DFT results

Cu2Pt5Ta [I4/mmm] | r2SCAN | minimum Pt–Cu interatomic distance: 2.63 Å | Pt–Pt nearest-neighbor distance: 2.76 Å | minimum Ta–Pt interatomic distance: 2.76 Å
Cu4In2ScTi [P4/mmm] | r2SCAN | minimum Cu–In interatomic distance: 2.68 Å | minimum Ti–Cu interatomic distance: 2.68 Å | minimum Sc–Cu interatomic distance: 2.76 Å